Simulation summary

Q: What does HSE give for the Fe-O pair (Fe<sub>Ga</sub>–O<sub>N</sub>) in GaN (charge 0, spin 2, about Cs symmetry, nucleus: Ga with 4 N at 1.91 to 1.97 Å, 3.18 Å from the atom with the most spin, mean of 2 alike) (remark: the isotropic part lacks core polarization)?
A: The isotropic ⁶⁹Ga hyperfine coupling a is 5.11 MHz and the axial ⁶⁹Ga hyperfine coupling b (A∥ = a + 2b) is 0.63 MHz.

Q: What does HSE06 ΔSCF on r2SCAN+rVV10 geometries give for a C atom (in C5H14OSbSiTe; bonded to 2 H, O and C) of the adsorbed product of the step O-Sb(OEt)2* + Te(SiMe3)2 → O-Sb(OEt)(Te(SiMe3))* + SiMe3(OEt) (earlier: Sb(OEt)3 binds at O-H and loses OEt as EtOH) on α-cristobalite SiO2(101) with 4.9 single silanols per nm² (coverage 0.61 per nm²) (remark: its lab check passed, but had no case like this; the product may have lower forms; less sure, as electrons probably drifted into a level that the hole pulls down)?
A: The core-level C 1s binding energy (from the vacuum level of the adsorbate-free surface, calibrated to one measured line) is 291.95 eV.

Task: estimate the optB88-vdW//rev-vdW-DF2 result for an adlayer of EtCp on Al/Ru-terminated RuAl(110) (1.77 nm² cell) (remark: not checked against measurements; a forced packing, past saturation).
Answer: mean formation energy per adsorbate (4.5 per nm², against CH4(g) and H2(g)) 6.43 eV

Q: What does GGA-PBEsol give for the Bi impurity on the (111) surface of cubic Cu [No. 225] (vicinal (332) face without reconstruction, 11.7 Å terraces separated by close-packed B ledges (triangular microfacets), one Bi solute per 7.6 Å of ledge, incorporated in place of an edge Cu atom) (remark: converged only to about 0.04 eV)?
A: The change in the work function from the clean surface's is -0.08 eV.

Task: estimate the r2SCAN molecular dynamics result for one impact of a neutral 50 eV Ar atom on bare monoclinic HfO2(-111) (incident at 30° from the normal, on a line that passes 0.55 Å from Hf 1.2 Å below the top and 1.68 Å from O 0.6 Å below the top, slab at 0 K, depths below the host's highest atom, negative above it) (remark: one trajectory, not a mean).
Answer: kinetic energy of the slab (at 24.9 fs) 12.59 eV, kinetic energy of the slab (at 31.4 fs) 21.90 eV, kinetic energy of the slab (at 37.6 fs) 19.68 eV, kinetic energy of the slab (at 43.7 fs) 17.12 eV, kinetic energy of the slab (at 55.8 fs) 14.91 eV and kinetic energy of the slab (at 61.8 fs) 14.50 eV

Q: What does LC-ωPBE-D3(BJ)/SMD//B3LYP-D4 give for the aqueous cleavage of the Ge-Ge bond of GeH2-Ge on an edge of a ten-atom cage cut from germanium and capped with H, as on a (100) face (a cluster model of germanium) by F⁻ (3 extra explicit H2O, [etchant] = 1 M, direct route, no adduct) (remark: this method missed its lab check)?
A: The Gibbs energy of the reactant complex relative to the separated reactants (25 °C) is 30.0 kJ/mol, the Gibbs energy of the first intermediate relative to the separated reactants (with the bond broken and a new group on the center, 25 °C) is 160.6 kJ/mol, the Gibbs energy of the second intermediate relative to the separated reactants (with the bond broken and a new group on the center, 25 °C) is 161.7 kJ/mol, the Gibbs energy of the third transition state relative to the separated reactants (Ge-F breaks and H transfer, 25 °C) is 172.0 kJ/mol and the Gibbs energy of the product complex relative to the separated reactants (25 °C) is 94.8 kJ/mol.

Q: What does RPBE//r2SCAN+rVV10 give for the reaction In(CH3)2* + H* → InCH3* + CH4(g) (elimination from an adsorbed fragment; the group's CH3 leaves with the other site's H) at two bonded surface atoms (Al-H and N-In(CH3)2) on otherwise clean AlN(10-10) (slab area 1.23 nm² per cell) (remark: not checked against measurements; a higher saddle may lie on the way; the forward barrier counts from a state in which a bond has already changed; the saddle covers only a later part of the step; the surface rearranged as it relaxed)?
A: The activation barrier (from the start of the path) is 1.50 eV.

Q: What does DD-PBE0 on HSE06 geometries give for the Sc-H pair (Sc<sub>Zr</sub>–H<sub>i</sub>) in monoclinic ZrO<sub>2</sub> (charge -1, spin 1/2, about C1 symmetry, nucleus: H with 1 O at 0.98 Å and 1 Sc at 2.27 Å, part of the defect, 2.6 Å from the atom with the most spin) (remark: this charge is never the stable one)?
A: The isotropic ¹H hyperfine coupling a is -2.28 MHz, the axial ¹H hyperfine coupling b (A∥ = a + 2b) is -3.49 MHz and the net spin on the atom (in its Voronoi cell) is 0.060 electrons.

Q: What does r2SCAN+rVV10 give for a surface O atom (bonded to 3 Mo, and to Zr of the adsorbate; 0.2 Å above the adsorbate-free surface's top heavy atom; one of 2 alike) beside reacted Zr(NEtMe)4 (split into C9H24N3Zr (on Mo and O) and C3H8N (on Mo)) on Mo(110)-(2×1) with 0.5 ML of O in threefold hollow sites (at a coverage of 0.55/nm²) (remark: other products may be lower)?
A: The shortest bond length O-Mo is 2.06 Å, the longest bond length O-Mo is 2.14 Å and the bond length O-Zr (to the adsorbate) is 2.33 Å.

Task: estimate the LC-ωPBE-D3(BJ)/SMD//B3LYP-D4 result for the aqueous cleavage of the Al-O bond of Al(OH)F(H2O)-OAl(OH)2(H2O) (a cluster model of Al2O3) by HCl (3 further explicit waters, etchant at 1 mol/L, its parts already together, a path on which the metal first binds the new group) (remark: this method missed its lab check; the metal has fewer neighbors than in many solids, so may react far more easily than its film; the metal may hold too few waters; ωB97M-V's barriers on metals are below measured ones; forms with a further bridge, which can be much lower, were left out).
Answer: Gibbs energy barrier at 25 °C (largest rise from the reactants or any minimum reached first) 62.5 kJ/mol and log10 of the Eyring rate per bond in s⁻¹ (25 °C, 1 mol/L of preassociated etchant) 1.8

Q: What does r²SCAN give for an extra Ru atom in amorphous Ge2As3Se5 (charge +1, mean over cells' lowest sites) (remark: this method missed its lab check; a learned potential made the glass; the guest binds to a flaw of the glass in some cells)?
A: The distance from Ru to its nearest atom is 2.38 Å.

Q: What does r²SCAN give for interstitial H near the interface of HfSiO4 on Si(001) (0.6 Å into the Si from interface 1, the upper (001) face of Si against HfSiO4, bonded to 1 O at charge +1, bonded to 2 Hf at charge -1, Fermi level at the VBM of Si, against H2 molecules) (remark: one site in one model; its depth differs with its charge; not checked against measurements)?
A: The formation energy (charge +1) is -0.08 eV and the formation energy (charge -1) is 1.61 eV.

Task: estimate the CCSD(T)//ωB97X-D3(BJ) result for gas-phase SnF<sub>4</sub>(OH<sub>2</sub>) fragmentation yielding SnF<sub>4</sub> and H<sub>2</sub>O (remark: not checked against measurements).
Answer: bond dissociation energy at 0 K 0.68 eV

Q: What does rev-vdW-DF2 give for Ir replacing one Rh atom at a depth of 0.8 Å in Si-terminated RhSi(011) (MnP structure) (axis convention b < a < c)?
A: The height of Ir above the clean surface's top atoms is -0.78 Å, the displacement of Ir from the lattice site is 0.01 Å, the distance from Ir to the nearest Si is 2.39 Å, the distance from Ir to the nearest Rh is 2.81 Å, the Bader charge of Ir is -1.23 e and the largest displacement of a host atom is 0.02 Å.

Task: estimate the GGA-PBEsol result for the band of the Ru-O stretch of O bonded to Ru (one mode per cell) at the reacting site after the step RuO4 → RuO3* + O* on Pt(111) (clean) (supercell cross-section 1.1 nm²) (remark: the product may have lower forms).
Answer: mean length of the stretching bonds 1.677 Å

Q: What does LAK on r2SCAN geometries give for the 36 Zn atoms in amorphous In-Ga-Zn oxide (In:Ga:Zn = 2:1:3) (defect-free, quenched sample 5) (remark: such values missed their lab check; a learned potential made the glass)?
A: The mean size of the quadrupole coupling C_Q of ⁶⁷Zn (over all) is 21.6 MHz, the mean size of the quadrupole coupling C_Q of ⁶⁷Zn (over the 29 bonded to 4 O) is 21.1 MHz and the mean size of the quadrupole coupling C_Q of ⁶⁷Zn (over the 6 bonded to 5 O) is 19.1 MHz.

Task: estimate the r2SCAN on r2SCAN+rVV10 geometries result for an O atom (in C6H15O3Ti; bonded to C and Ti; one of 2 alike) of the adsorbed product of the step O-Ti(OiPr)3* + H2O → O-Ti(OH)(OiPr)2* + iPrOH (earlier: Ti(OiPr)4 binds at O-H and loses OiPr as iPrOH) on a-Ta<sub>2</sub>O<sub>5</sub> with OH coverage of 4.7 nm⁻² (at a coverage of 0.79/nm²) (remark: one small patch, and a learned potential made the glass; the surface is metastable, as it has a lower form; the product may have lower forms).
Answer: Bader charge of O (ground state) -1.14 e, Bader charge of O (with the core hole, counting its charge) -0.70 e, adsorbate's gain of Bader electrons with the core hole (which overstates the charge transfer) 0.19 and range of the initial-state O 1s shifts over the like atoms (highest less lowest) 0.18 eV

Task: estimate the r2SCAN+rVV10 result for a shorted capacitor of polar (Pca21) Hf0.5Zr0.5O2 (001) on Ti-ended TiN(111) and under Al(111) (8 cation planes thick, ordered alloy, rock-salt TiN and fcc Al strained to fit the film, abrupt single-domain model, polarization counted from cubic fluorite, polarized toward the top interface) (remark: not checked against measurements).
Answer: mean out-of-plane polar cation-anion offset in the bulk 0.29 Å

Q: What does r2SCAN + T-matrix and Boltzmann transport give for interstitial Ti in 4H-SiC [P63mc] (4H polytype, charge +2, 2 unpaired electrons, no free-carrier scattering, 1e20 defects/cm³, 300 K, relaxation-time approximation) (remark: this method missed its lab check on dopants that give free carriers; the defect's scattering is probably a little low; leaves out scattering by the defect's spin or reorientation)?
A: The phonon frequency (below which 50% of the heat is carried) is 2.7 THz and the phonon mean free path (below which 50% of the heat is carried) is 1300 nm.

Q: What does PBEsol on HSE06 geometries give for the In-vacancy pair (In<sub>Ga</sub>–Vac<sub>Ga</sub>) in β-Ga<sub>2</sub>O<sub>3</sub> (charge -2, spin 1/2, on the Ga site with 4 O at a mean 1.84 Å and the Ga site with 6 O at a mean 2.00 Å, about Cs symmetry, nucleus: O with 4 Ga at 1.87 to 2.10 Å, 2.72 Å from the atom with the most spin, mean of 2 alike)?
A: The isotropic ¹⁷O hyperfine coupling a is -1.89 MHz, the axial ¹⁷O hyperfine coupling b (A∥ = a + 2b) is -7.59 MHz, the quadrupole coupling eQVzz/h of ¹⁷O is -2.18 MHz and the net spin on the atom (in its Voronoi cell) is 0.044 electrons.

Task: estimate the LAK on r2SCAN geometries result for an O atom (neighbours Zn at 1.91 Å (which has 4 O), Ga at 1.97 Å (4 O), Zn at 2.11 Å (5 O), In at 2.15 Å (6 O); 3.38 Å from the defect) at an O vacancy holding one H (charge 0; as H on metal; the missing O was bonded to 1 In, 1 Ga and 1 Zn; nearest metals Zn at 1.7 Å, Ga at 2.0 Å, In at 2.6 Å, Ga at 3.1 Å and Ga at 3.3 Å) in amorphous In-Ga-Zn oxide (In:Ga:Zn = 1:2:1) (remark: a learned potential made the glass; it may ionize in a larger cell; this form is never the stable one in HSE06).
Answer: net s spin on the atom (in its PAW sphere) 0.005 electrons and net p spin on the atom (in its PAW sphere) 0.041 electrons

Task: estimate the r²SCAN result for the Ni interstitial (Ni<sub>i</sub>) in CuAu-ordered Ga<sub>0.5</sub>Al<sub>0.5</sub>As [No. 115] (alloy with an ordered atomic arrangement).
Answer: Bader charge of the Ni atom (defect charge +1) 0.03 e and Bader charge of the Ni atom (defect charge 0) -0.13 e

Q: What does PBE0-D3(BJ)//ωB97X-D3(BJ) give for the gas-phase oxidative addition WCp2 + GeH4 → WH(GeH3)Cp2 (remark: the same calculation in ωB97M-V missed its lab check on activation energies; spin-contaminated; strong spin-orbit coupling is left out)?
A: The activation enthalpy at 298 K (from separated reactants, singlet path) is 19.0 kJ/mol.

Q: What does HSE06 on r2SCAN geometries give for an In atom (bonded to 6 O; 3.46 Å from the defect) at interstitial H (charge -1; as a hydroxyl; nearest metals Zn at 2.4 Å, Zn at 2.7 Å, In at 2.7 Å, In at 2.9 Å and In at 2.9 Å) in non-crystalline In–Ga–Zn oxide with [In]:[Ga]:[Zn] = 3:1:1 (remark: such values missed their lab check, which had only other elements; a learned potential made the glass; metals trap two of the electrons, and in HSE06 such forms are almost never as stable as charge +1; includes a lasting rearrangement of the glass)?
A: The quadrupole coupling C_Q of ¹¹⁵In is 192 MHz.

Q: What does HSE06 ΔSCF on r2SCAN+rVV10 geometries give for an O atom (bonded to C and Ti; one of 4 alike) of intact adsorbed Ti(OMe)4 on Si(100)(2×1) with 0.5 ML OH and 0.5 ML H paired on each dimer, with OH confined to one side of the row (at a coverage of 0.85/nm²) (remark: not checked against measurements; the surface is metastable, as it has a lower form; at best metastable, as a reacted form is lower)?
A: The core-level O 1s binding-energy shift (relative to O bonded to C and Ti in gaseous Ti(OMe)4) is -1.23 eV.

Task: estimate the LDA result for a bilayer of GaSe-type Ga2SSe (S-Ga-Ga-Se from the bottom) on ZrS2 in AbC AbbA stacking (site order bottom to top, uppercase = anion, coherently strained layers) (remark: not checked against measurements).
Answer: interlayer spacing between the facing atomic planes 2.807 Å, electrostatic potential step (vacuum above minus below) 278.1 mV, interlayer shear mode of rigid layers 21.4 cm-1 and interlayer breathing mode of rigid layers 36.7 cm-1

Q: What does PW6B95-D3(BJ)//ωB97X-D3(BJ) give for the ligand-exchange pathway from ScBr<sub>3</sub> + SiF<sub>4</sub> to ScBr<sub>2</sub>F + SiBrF<sub>3</sub> in the gas phase (remark: not checked against measurements; the saddle lies below the separated products; part of the path wasn't followed, so the barrier may be higher)?
A: The transition-state enthalpy at 298 K (relative to the separated reactants, singlet path) is 6.4 kJ/mol.

Q: What does r2SCAN on r2SCAN+rVV10 geometries give for the reaction Si-O + H2 → Si-H + H-O of one molecule with one Si-O bond in Al<sub>2</sub>SiO<sub>5</sub> with an amorphous structure (one site chosen for a low-lying TS, bond length 1.57 Å, attacked Si neighbors: 4 O, leaving O neighbors: 1 Si + 1 Al, Si–O–Al angle: 121°) (remark: the same calculation in r2SCAN+rVV10 missed its lab check on reaction energies; a learned potential made the glass; the search is unsure in glasses with a metal; the attacked bond doesn't fully break)?
A: The reaction energy (from the free gas and the empty glass, negative if favourable) is 1.06 eV.

Task: estimate the harmonic transition-state theory on RPBE//rev-vdW-DF2 result for the elementary step Al(CH<sub>3</sub>)<sub>3</sub>* → Al(CH<sub>3</sub>)<sub>2</sub>* + CH<sub>3</sub>* on IrAl(110) (Al/Ir termination) precovered with 9.8 F per nm² (cell cross-section 1.02 nm^2) (remark: the surface itself rearranges; the layer rearranges into a higher form than its reference, and a lower one may exist; an adsorbed state may be short-lived; it may split as it lands; the layer has a lower arrangement that the search missed; the search may have missed a lower arrangement of the layer; may include a further rebuilding of the surface; an earlier saddle may be higher).
Answer: log10 of the forward rate constant in s⁻¹ (200 °C) 11.6, log10 of the forward rate constant in s⁻¹ (300 °C) 11.8 and log10 of the forward rate constant in s⁻¹ (400 °C) 11.9

Q: What does r²SCAN give for the V_Al–I complex in cubic OsAl [No. 221] (remark: not checked against measurements; the lowest interstitial has a host atom off its site, which may take a high barrier to reach; the small cell strains the interstitial, raising its energy; the lone vacancy reconstructs, with one Os atom moved from its own site to a site of Al)?
A: The log10 of the vacancies per host atom needed to trap half of the I (100 °C) is -116.8, the log10 of the vacancies per host atom needed to trap half of the I (400 °C) is -64.0 and the log10 of the vacancies per host atom needed to trap half of the I (800 °C) is -39.5.

Q: What does r²SCAN give for Fe diffusion by exchange with a vacancy in hexagonal MoP [No. 187] (occupying the P lattice site, associated with a missing P atom)?
A: The Bader charge of Fe (at the transition state) is 0.07 e, the magnetic moment of Fe (at the transition state) is 2.84 μB, the relaxation volume (at the transition state) is -1.0 Å³, the shortest Fe-Mo distance (at the transition state) is 2.52 Å and the shortest Fe-P distance (at the transition state) is 3.14 Å.

Task: estimate the rev-vdW-DF2 result for NO adsorbate on the clean (111) surface of palladium (non-dissociative adsorption, θ = 0.95 nm⁻²) (remark: the same calculation in r2SCAN+rVV10 missed its lab check).
Answer: adsorption energy (negative if bound) -2.45 eV